DFT results

3C-SiC, neutral interstitial C (C_i), 54-atom supercell | PBE+D3(BJ) (remark: doubtful: the moment doesn't fit the electron count, so bands are partly filled on this k-mesh) | total spin moment ms of the cell: 0.963 μ_B | highest spin moment of any atom: 0.164 μ_B
Ga4Se3S (P3m1), Ge atom occupying a Ga lattice site (Ge_Ga) (site 1 of 4), 1-in-16 replacement | PBE+D3(BJ) (remark: doubtful: the moment doesn't fit the electron count, so bands are partly filled on this k-mesh) | total spin moment ms of the cell: 0.556 μ_B | highest spin moment of any atom: 0.076 μ_B
Ge3Si3N8 (R3), neutral Ge monovacancy (V_Ge), 28-atom supercell | PBEsol | total spin moment ms of the cell: 4 μ_B
Ti2Si3C5 (P3m1), Sc substituting for Ti (site 1 of 2), 1 in 6 | PBE (remark: doubtful) | total spin moment ms of the cell: 0.440 μ_B | highest spin moment of any atom: 0.045 μ_B
In4AlGaP4As2 (P2), Sn substituting for As, 1 in 4 | RPBE (remark: doubtful) | total spin moment ms of the cell: 0.312 μ_B | highest spin moment of any atom: 0.050 μ_B
indium gallium selenide In5GaSe6, neutral In monovacancy (V_In) (site 4 of 5) in a sheet, 36-atom supercell | r2SCAN+rVV10 | total spin moment ms of the cell: 0.967 μ_B | highest spin moment of any atom: 0.116 μ_B
HfTiO4 (P21212), neutral Hf vacancy, 24-atom cell | PBE | total spin moment ms of the cell: 4 μ_B | highest spin moment of any atom: 0.395 μ_B
GaBP2 (R3m), neutral Ga vacancy, under +1% of biaxial strain in the (0001) plane ({111} on the underlying cubic axes), 28-atom cell | LDA (remark: doubtful) | total spin moment ms of the cell: 0.000 μ_B | highest spin moment of any atom: 0.000 μ_B
Be5O4S (R3m), neutral Be monovacancy (V_Be) (site 1 of 5), 40-atom supercell | PBEsol (remark: doubtful) | total spin moment ms of the cell: 0.253 μ_B | highest spin moment of any atom: 0.048 μ_B
indium aluminum oxide InAlO3 (R32), N atom occupying an O lattice site (N_O) (next to 2 Al and 2 In), 1-in-24 replacement | r2SCAN | total spin moment ms of the cell: 0.999 μ_B | highest spin moment of any atom: 0.538 μ_B
beta-BiKS2, neutral Bi monovacancy (V_Bi), 28-atom supercell | r2SCAN | total spin moment ms of the cell: 3 μ_B | highest spin moment of any atom: 0.159 μ_B
GeSi5N8 (Pm), O atom occupying a N lattice site (O_N) (site 3 of 8), 1-in-16 replacement | PBE+D3(BJ) (remark: doubtful) | total spin moment ms of the cell: 0.999 μ_B
4H-ZnS, Sb atom occupying a Zn lattice site (Sb_Zn) (site 1 of 2), 1-in-16 replacement | PBE | total spin moment ms of the cell: 0.941 μ_B | highest spin moment of any atom: 0.235 μ_B
InGa3Al2N6 (P3m1), C substituting for N (next to 1 Ga and 3 In), 16.7% C | rSCAN (remark: doubtful) | total spin moment ms of the cell: 0.235 μ_B | highest spin moment of any atom: 0.126 μ_B
spinel Ga2ZnO4 (Fd-3m), neutral Zn monovacancy (V_Zn), 28-atom supercell | PBEsol | total spin moment ms of the cell: 2 μ_B | highest spin moment of any atom: 0.362 μ_B
titanium oxide TiO2 (C222_1), F atom occupying an O lattice site (F_O) (site 3 of 3), 1-in-24 replacement | WC (remark: doubtful) | total spin moment ms of the cell: 0.397 μ_B | highest spin moment of any atom: 0.086 μ_B
Mg3SeTe2 (I-4m2), Mn atom occupying a Mg lattice site (Mn_Mg) (next to 2 Se and 2 Te), 16.7% Mn substitution | PBE | total spin moment ms of the cell: 5 μ_B | highest spin moment of any atom: 4.165 μ_B
Sn4SSe7, neutral Sn vacancy (site 4 of 4) in a sheet, 36-atom cell | PBE | total spin moment ms of the cell: 2 μ_B | highest spin moment of any atom: 0.361 μ_B
scandium aluminum nitride ScAlN2 (R3m), neutral interstitial Al (Al_i), 28-atom supercell | PBEsol (remark: doubtful: the moment doesn't fit the electron count, so bands are partly filled on this k-mesh) | total spin moment ms of the cell: 0.794 μ_B | highest spin moment of any atom: 0.095 μ_B
Sn2S3Se (P1), Nb substituting for Sn (site 3 of 4), 1 in 8 | TPSS (remark: doubtful: the moment doesn't fit the electron count, so bands are partly filled on this k-mesh) | total spin moment ms of the cell: 0.556 μ_B | highest spin moment of any atom: 0.278 μ_B
α-quartz GeO2 (P3_121), Ga atom occupying a Ge lattice site (Ga_Ge), 16.7% Ga substitution | PBEsol | total spin moment ms of the cell: 1 μ_B
hafnium tin sulfide HfSnS4 (P-3m1), In atom occupying a Sn lattice site (In_Sn), 1-in-4 replacement | r2SCAN+D3(BJ) (remark: doubtful: the moment doesn't fit the electron count, so bands are partly filled on this k-mesh) | total spin moment ms of the cell: 0.708 μ_B | highest spin moment of any atom: 0.088 μ_B
Cd2I3Cl (R-3m), neutral Cd vacancy (next to 2 Cl and 4 I), 24-atom cell | PBE+D3(BJ) (remark: doubtful: the moment doesn't fit the electron count, so bands are partly filled on this k-mesh) | total spin moment ms of the cell: 1.335 μ_B | highest spin moment of any atom: 0.146 μ_B
NaV2O4 (P2/m), Li substituting for Na, 1 in 4 | PBE | total spin moment ms of the cell: 12 μ_B | highest spin moment of any atom: 1.142 μ_B